Calculated properties

Compound & Symmetry & System & Method & Remark & Result \\
\hline
monoclinic gallium sesquioxide & - & Ce(Ga), at the 4i position with 6 O nearest neighbours at 2.00 Å on average & DD-RSH-CAM & a further charge may be stable; not checked against measurements & highest stable charge state 1 e; lowest stable charge state 0.00 e \\
oxygen interstitial (O_i) in a-InGaZnO4 quenched at a rate of 270 K/ps & - & at a site where it rests at charge 0 as a peroxide ion, with O bonded to In at 2.18 Å, In at 2.21 Å, and O bonded to In at 2.11 Å & HSE06 & a learned potential made the glass; not checked against measurements, and a related check on crystals missed; a single hole may be bound too weakly; one site in one model & acceptor level (0/-) below Ec 0.29 eV; double acceptor level (-/2-) below Ec 1.47 eV; acceptor ionization energy (0/-) 2.34 eV; double acceptor level (-/2-) above Ev 1.16 eV \\
bare TiN(100) surface & - & reaction Ru(EtCp)2 → C14H17Ru* + H* (by C-H scission, on the surface's metal atoms; Ru(EtCp)2 = bis(ethylcyclopentadienyl)ruthenium) at a full inhibitor layer of methanethiol (bound by MeSH → CH3S* + ½ H2; 6.2 per nm²), less one molecule per cell,, supercell area 1.78 nm², p_gas = 10 Pa & transition-state theory on rev-vdW-DF2//r²SCAN+rVV10 & not checked against measurements; a higher saddle may lie on the way; assumes that the H is carried off; with estimated vibrations & log10 of the net rate per site in s⁻¹ at 150 °C, ignoring competing reactions -25.0; log10 of the net rate per site in s⁻¹ at 250 °C, ignoring competing reactions -20.4; log10 of the net rate per site in s⁻¹ at 350 °C, ignoring competing reactions -17.3 \\
Ru(0001) surface with a monolayer of hydrogen adsorbed at fcc hollow sites & - & O atom (bonded to O, and to Ru of the surface; one of 2 alike) of intact adsorbed O3, coverage 0.99 × 10¹⁴ cm⁻² & RPBE ΔSCF on r²SCAN+rVV10 geometries & at best metastable, as a reacted form is lower; a bond of the surface opens & O 1s BE (vs. EF, one-point calibration to experiment) 530.44 eV \\
SiCl3N(CH3)2 adsorbed on C49 TiSi2(021) with Si termination (a < c < b setting) & - & - & optB88-vdW//rev-vdW-DF2 & the same calculation in rev-vdW-DF2 missed its lab check & adsorption energy ΔE_ads (exothermic negative) -0.81 eV; formation energy, gas references CH4, NH3, SiH4, HCl and H2 -2.02 eV \\
OH-terminated m-HfO2(-111) (terminal OH: 2.3 nm⁻², bridging OH: 2.3 nm⁻²) & - & Zr atom (in C6H18N3Zr; bonded to 3 N, and to 2 O of the surface) of the adsorbed product of the step O-H* + Zr(NMe2)4 → O-Zr(NMe2)3* + HNMe2, coverage 0.76 × 10¹⁴ cm⁻² & PBEsol ΔSCF on r²SCAN+rVV10 geometries & its lab check passed, but had no case like this; its calibration, in a metal, may not carry over; the product may have lower forms; less sure for a transition metal in a compound & Zr 3d5/2 core-level binding energy (CLBE, from the surface's pre-adsorption vacuum level, aligned to one measured peak) 185.45 eV \\
gaseous PI & - & name: phosphorus monoiodide & r²SCAN-D4//ωB97X-D3(BJ) & not checked against measurements & vertical IP 8.74 eV; adiabatic ionization potential 8.72 eV; VEA 1.22 eV; electron affinity E(optimized neutral) − E(optimized anion) 1.34 eV; anion VDE 1.38 eV \\
gas-phase dissociative ionization e⁻ + YCl3(NHMe2) → YCl3 + HNMe2⁺ + 2 e⁻ & - & - & PBE0-D3(BJ)//ωB97X-D3(BJ) & not checked against measurements & thermochemical threshold Eth(0 K) 9.72 eV \\
Cl/Al(110) with 13.3 Cl atoms nm⁻² adsorbed on the originally clean surface & - & reaction HCl(g) → Cl(surface) + 1/2 H2(g), 0.90 nm² surface cell & rev-vdW-DF2//r²SCAN+rVV10 & r2SCAN+rVV10 missed its lab check; a rebuilt layer, which a real surface needn't reach & mean differential reaction energy over the range from zero to this coverage -1.38 eV \\
NiCl2(a) → NiCl(a) + Cl(a) on NiSi(111)-Ni/Si & - & - & RPBE//rev-vdW-DF2 & it probably has a faster way to split & transition-state energy relative to the adsorbed reactant 0.18 eV; saddle-point energy with respect to the gaseous reactant -2.77 eV \\
gas-phase reaction Ti(NMe2)(OH)3 → Ti(NMe2)(OH)2 + OH & - & - & a collision-limit estimate on CCSD(T)//PBE0-D3(BJ) & not checked against measurements & log10 of an upper bound on the high-pressure rate constant in s⁻¹ at 200 °C -32.0; log10 of an upper bound on the high-pressure rate constant in s⁻¹ at 300 °C -23.4; log10 of an upper bound on the high-pressure rate constant in s⁻¹ at 400 °C -17.3 \\
hexagonal PdBi & P63/mmc & orientation-averaged, single crystal, diffuse surface scattering (p = 0) & PBEsol + a Boltzmann size-effect model & not checked against measurements; its bulk resistivity comes from a calculation that missed its lab check & electrical resistivity as a 5 nm thin film at 295 K 20.9 μΩ·cm; electrical resistivity as a 10 nm thin film at 295 K 16.1 μΩ·cm; electrical resistivity as a 20 nm thin film at 295 K 13.6 μΩ·cm; electrical resistivity as a 50 nm thin film at 295 K 12.1 μΩ·cm \\
amorphous SiO2 surface with an OH density of 4.1 nm⁻² & - & etch step (*O)SiF3 + HF(g) + H2O(g) → *OH + H2O(g) + SiF4(g) (HF breaking the last Si-O back bond, with H2O as the proton's relay; once the site has reacted with 2 HF), initial first coordination shell of one Si: F at 1.57, 1.57, 1.57 Å and O at 1.59 Å, in-plane cell area 1.45 nm² & r²SCAN+rVV10 & not checked against measurements; one patch of a glass that a learned potential made; one site of one small amorphous model; the surface is metastable, as it has a lower form & E_ads of both molecules together before reaction (negative if bound) -1.55 eV; energy of reaction between the separated reactants and the separated products -0.07 eV; reaction energy from the separated reactants to the separated products, at the best site found -0.13 eV; E(adsorbed products) − E(separated reactants) -1.12 eV; energy to desorb both gaseous products 1.05 eV \\
gaseous IrMeCl2 & - & name: dichloro(methyl)iridium & ωB97X-D3(BJ) & - & Ir-C internuclear distance 2.014 Å; iridium–chlorine distance (centre to ligand) 2.194 Å; minimum C-Ir-Cl angle 96 degrees; largest carbon–iridium–chlorine bond angle 101 degrees; Cl-Ir-Cl bond angle 163 degrees \\
the gas-phase dissociative ionization e⁻ + ClO3F → ClO3 + F⁺ + 2 e⁻ & - & - & B2GP-PLYP-D3(BJ)//ωB97X-D3(BJ) & not checked against measurements & thermochemical threshold Eth(0 K) 19.95 eV \\
single Cr atom on freestanding 1H-WSe2 monolayer with two adjacent Se vacancies in the top Se layer & - & adsorption geometry, approach from the underside & r²SCAN+rVV10 & this method missed its lab check & height relative to the layer mid-plane (negative below) -3.15 Å \\